DFT results

* tin(IV) selenide (I4/mmm): r2SCAN+rVV10 lowest optical phonon frequency at Γ (imaginary shown as negative) -26.64 cm⁻¹
* Cr2Ga (I4/mmm): PET-OMat-S (machine-learned potential) lowest optical phonon frequency at Γ (imaginary shown as negative) 197.9 cm⁻¹